Computed values

rock-salt GaN (Fm-3m), (110) surface, 10.5 Å film | HSE12 | electron affinity: 4.24 eV; vs experiment: GaN (P63mc): electron affinity = 4.11 eV (n-type)